Calculated properties

formula  symmetry  system  theory  remark  density of states within about 0.4 eV of the Fermi level [states/eV per atom]
hafnium germanide Hf3Ge2  P4/mbm  Be on the Ge site (BeGe), 1 in 12  PBEsol  -  0.675
silver copper gallium sulfide AgCu2GaS4  Pmn2_1  neutral vacant Cu site (VCu), 32-atom cell  PBEsol  -  0.689
TiCu3S4  P-43m  Se substituting for S, 1 in 16  PBEsol  -  0.691
LaIrZn intermetallic  Pnma  -  mTASK  -  0.448
diamond cubic Sn  -  -  HISS  -  0.024
FeZn2Al6 intermetallic  P-62m  neutral vacant Zn site (VZn), 27-atom cell  PBEsol  -  0.501
cobalt aluminum silicide CoAl6Si2  P31m  neutral vacant Al site (VAl) (12-fold site), 27-atom cell  HSE06  -  0.262
niobium tungsten vanadium carbide Nb3WVC5  R3m  neutral Nb-on-vanadium antisite (Nb(V)), 40-atom cell  HSE06  -  0.331
Ge  R-3m  -  r2SCAN+SOC  doubtful: the k-mesh, or the interpolation on it, may be too coarse  0.537
TaMo3Se7Te  P3m1  -  HSE06  -  0.192
copper indium antimonide Cu2In2Sb  C2/m  Pt on the Cu site (PtCu), 1 in 12  PBEsol  doubtful: it relaxed to a cell whose proportions differ from the given one's by over 8%  0.388
MgScPt intermetallic  P31m  Pd on the Pt site (PdPt) (next to 6 Mg and 3 Sc), 1 in 18  r2SCAN+SOC  -  0.696